Computed values

TiPdGe (No. 187), (11-20) facet, d_slab = 4.3 Å | r²SCAN+rVV10 | WF: 4.6 eV
TaIrSi (Pnma), (110) surface, 6.5 Å film | DFT (LDA) | WF: 4.4 eV
MgTiIrAl (No. 216), (110) facet, d_slab = 8.8 Å | WC | WF: 4.0 eV
BaZnIn4 (No. 63), (110) facet, d_slab = 4.5 Å | HSE12s | WF: 3.4 eV
MgZn6Ga2 (No. 71), (010) facet, d_slab = 7.4 Å | r²SCAN+D3(BJ) | WF: 4.3 eV
Sr3Al2SnGe (No. 44), (100) facet, d_slab = 6.5 Å | v2-sregTM | WF: 3.2 eV
CoTeBr (No. 59), two-dimensional (2D) nanosheet, 2 monolayers | MVS | WF: 6.1 eV
SrAu3Sn2 (No. 12), (100) facet, d_slab = 8.3 Å | DFT (r2SCAN) | WF: 3.9 eV
RhCu4Al5 (No. 83), (110) facet, d_slab = 13.9 Å | vdW-DF-C09 | WF: 4.1 eV
AgAuSn (F-43m), (110) surface, 9.0 Å film | r²SCAN+SOC | WF: 4.5 eV
W3GeSi5 (I4mm), (110) surface, 9.1 Å film | optB88-vdW | WF: 4.6 eV
PdCd (No. 123), (110) facet, d_slab = 10.6 Å | DFT-PBEsol | WF: 4.3 eV